Computed values

* Ga4BNP4 (space group R3m): PBEsol cell volume per atom 16.5 Å³/atom